We ran r2SCAN+U on CrVO4 in Pmn21 and found that its maximum local magnetic moment is 2.35 Bohr magnetons, its magnetisation μ_0M is 0.59 T and its lowest energy among non-FM spin configurations, referenced to FM is 6 meV per magnetic atom. In the lab, CrVO4 (Cmcm) shows an ordered moment of 2.1 μB (for Cr, 4.2 K).
When Li4Mn3Sn2O9 in P63cm is calculated with r2SCAN+U, the maximum local magnetic moment is 3.93 Bohr magnetons, the magnetisation μ_0M is 0.00 T and the lowest energy among non-FM spin configurations, referenced to FM is -185 meV per magnetic atom.